HSE06 ΔSCF on r2SCAN+rVV10 geometries run on clean GaN(10-10) surface, surface Ga atom (bonded to 3 N, and to F of the adsorbate; level with the adsorbate-free surface's top heavy atom) beside reacted HF (split into F (on Ga) and H (on N)), adsorption density 1.01 nm⁻² (remark: its lab check passed, but had no case like this; its calibration, in a metal, may not carry over; other products may be lower) finished: binding energy E_b of the gallium 2p3/2 level with respect to the vacuum level of the surface without adsorbates (calibrated to one measured line) = 1121.97 eV
PBE0-D3(BJ)//ωB97X-D3(BJ) run on cleavage of the CF₃CFC(O)CF₂CF₃–CF₃ bond in gas-phase C₆F₁₂O, parent molecule: perfluoro(2-methyl-3-pentanone) (remark: not checked against measurements) finished: BDE at 0 K = 3.05 eV
HSE06 + a hydrogenic model with r2SCAN's band mass run on alpha-GeTe [R3m, #160], boron replacing tellurium (B_Te) (remark: spin-orbit coupling matters here, and is left out; this method missed its lab check) finished: (−/0) level relative to the valence band maximum = 0.00 eV, (−/0) level's depth below the conduction band minimum = 0.72 eV, (2−/−) level relative to the valence band maximum = 0.00 eV, (2−/−) level's depth below the conduction band minimum = 0.72 eV, (3−/2−) level relative to the valence band maximum = 0.00 eV, (3−/2−) level's depth below the conduction band minimum = 0.72 eV
ωB97M-V//ωB97X-D3(BJ) run on gas-phase dissociation LaMe⁻ → La⁻ + CH3 (remark: not checked against measurements; an atom's spin-orbit lowering may be too small) finished: 0 K dissociation energy = 2.99 eV